First-principles data

C13H15ClN2O4 (P-1) / r2SCAN+rVV10 / E_form: -0.24 eV atom⁻¹
Sr5Au4Sn (P4/mmm) / r2SCAN / luminous transmittance of a 10 nm thick film: 57 % / hyperbolic window width: 0.00 eV / average imaginary part of the interband relative permittivity (800–2500 nm): 19
CHCuN7 (P212121) / HSE06 / theoretical smallest direct band-gap energy E_g,dir: 3.28 eV
YMgCuZn (F-43m) / r2SCAN / second-order elastic constant C11: 108 GPa / second-order elastic constant C12: 52.6 GPa / second-order elastic constant C44: 42.8 GPa